Computed values

Q: What does OFR2 give for Zr₂TiPt₉ (P3̄m1, trigonal) (remark: doubtful: it includes the strain energy of another functional's geometry)?
A: The energy of mixing from TiPt3 and ZrPt3 in the Pm-3m structure is 8.039 meV/atom.